Computed values

GGA-PBEsol gives the (100) ScIrSi3 surface (space group I4mm, tetragonal) (6.1-Å-thick slab) a specific surface energy of 1.34 J/m2.
MACE-MPA-0 (machine-learned potential) gives the (010) PdPTe surface (space group Cm, monoclinic) (9.1-Å-thick slab) (remark: doubtful) a specific surface energy of 0.39 J/m2.
r²SCAN gives the (100) Z-phase NbCrN surface (6.0-Å-thick slab) (remark: doubtful: it includes the strain energy of another functional's geometry) a specific surface energy of 3.31 J/m2.
GGA-PBE predicts that the (11-20) surface of K2PtC2 (space group P-3m1) (7.8 Å film) has a specific surface energy of 0.37 J/m2.
EAM (force field) predicts that the (10-10) CoNi2Al3 surface (space group P-3m1, trigonal) (10.5-Å-thick slab) has a specific surface energy of 2.57 J/m2.
PET-OMat-S+D3(BJ) (machine-learned potential) predicts that the (100) surface of K2NiAs2 (space group Cmcm) (12.8 Å film) has a specific surface energy of 0.46 J/m2.
GGA-PBEsol predicts that the (11-20) CSi3 surface (space group R3m, rhombohedral) (8.5-Å-thick slab) has a specific surface energy of 1.04 J/m2.
PET-OMat-S (machine-learned potential) gives a (11-20)-oriented surface of Ba2N (dibarium nitride) (space group R-3m, rhombohedral) (5.9-Å-thick slab) a specific surface energy of 0.26 J/m2.
GGA-PBE predicts that the (010) InAl4As4Sb surface (space group Imm2, orthorhombic) (6.2-Å-thick slab) (remark: doubtful: it includes the strain energy of another functional's geometry) has a specific surface energy of 0.67 J/m2.
GGA-PBEsol gives the (001) surface of CrB-type NbB (space group Cmcm) (6.3 Å film) a specific surface energy of 3.59 J/m2.
PET-OMat-S (machine-learned potential) gives the (100) TiMoCu2 surface (space group Pmn2_1, orthorhombic) (8.8-Å-thick slab) a specific surface energy of 1.69 J/m2.
PET-MAD-S 1.6+D3(BJ) (machine-learned potential) gives the (10-10) wurtzite lithium iodide surface (4.0-Å-thick slab) a specific surface energy of 0.20 J/m2.
MACE-MPA-0 (machine-learned potential) gives the (111) CaF2-type nickel disilicide surface (12.4-Å-thick slab) a specific surface energy of 1.14 J/m2.
PBE+D3(BJ) predicts that the (110) chalcopyrite zinc germanium phosphide surface (3.9-Å-thick slab) (remark: doubtful: it includes the strain energy of another functional's geometry) has a specific surface energy of 0.82 J/m2.
PW91 gives a (100)-oriented surface of LaAlO3 (lanthanum aluminate) (space group I4/mcm, tetragonal) (5.4-Å-thick slab) (remark: doubtful: it includes the strain energy of another functional's geometry) a specific surface energy of 1.26 J/m2.
GGA-PBEsol gives the (111) surface of Ni (space group Fm-3m) (7.9 Å film) (remark: doubtful: it includes the strain energy of another functional's geometry) a specific surface energy of 2.29 J/m2. Experiment gives Ni (Fm-3m) a mean surface energy of 2.28 J/m² (solid-vapor surface).
GGA-PBE gives the (010) surface of RhIrO4 (space group Cmmm) (6.4 Å film) a specific surface energy of 1.06 J/m2.
r²SCAN gives the (100) ordered PdGe0.5Si0.5 surface (space group P2_1, monoclinic) (14.8-Å-thick slab) (remark: doubtful: it includes the strain energy of another functional's geometry) a specific surface energy of 0.62 J/m2.
PET-OMat-S (machine-learned potential) gives the (100) In2Al5 surface (space group C2/m, monoclinic) (4.5-Å-thick slab) a specific surface energy of 0.78 J/m2.
GGA-PBEsol predicts that the (010) ordered AlP0.25As0.75 surface (space group Cm, monoclinic) (4.0-Å-thick slab) has a specific surface energy of 0.68 J/m2.
PET-OMAD-S (machine-learned potential) predicts that the (10-10) cinnabar mercury telluride surface (space group P3_121, trigonal) (6.5-Å-thick slab) has a specific surface energy of 0.23 J/m2.
SevenNet-0 (machine-learned potential) predicts that the (100) surface of Hf3ZrN4 (space group Imm2) (7.9 Å film) has a specific surface energy of 2.09 J/m2.
GGA-PBE predicts that the (010) diaspore-type ScHO2 surface (4.9-Å-thick slab) has a specific surface energy of 1.39 J/m2.
GGA-PBEsol predicts that the (11-20) NiAs-type SnCu surface (4.1-Å-thick slab) has a specific surface energy of 0.96 J/m2.
EAM (force field) predicts that the (010) ordered W0.6Mo0.4 surface (space group Fmmm, orthorhombic) (6.7-Å-thick slab) has a specific surface energy of 2.40 J/m2.
vdW-DF-C09 gives the (010) TiNbO4 surface (space group Cmmm, orthorhombic) (6.8-Å-thick slab) a specific surface energy of 1.00 J/m2.
PET-OMAD-S+D3(BJ) (machine-learned potential) gives a (110)-oriented surface of AlSb (aluminum antimonide) (19.6-Å-thick slab) a specific surface energy of 0.86 J/m2.
PET-OMat-S (machine-learned potential) gives the (001) ordered Ge0.5Si0.5O2 surface (space group P-42_1m, tetragonal) (11.2-Å-thick slab) a specific surface energy of 2.30 J/m2.
EAM (force field) predicts that the (0001) Ti3Pb surface (space group P6_3/mmc, hexagonal) (4.7-Å-thick slab) has a specific surface energy of 0.79 J/m2.
LDA (VWN) predicts that a (001)-oriented surface of Ag (silver) (6.1-Å-thick slab) (remark: doubtful: it includes the strain energy of another functional's geometry) has a specific surface energy of 1.31 J/m2. Experiment gives Ag (Fm-3m) a mean surface energy of 1.12 J/m² (solid at melting point).
PET-OMat-S (machine-learned potential) predicts that the (010) TaWMo surface (space group Fmm2, orthorhombic) (9.2-Å-thick slab) has a specific surface energy of 2.80 J/m2.
GGA-PBEsol gives the (11-20) YAl2Si2 surface (space group P-3m1, trigonal) (4.2-Å-thick slab) a specific surface energy of 1.19 J/m2.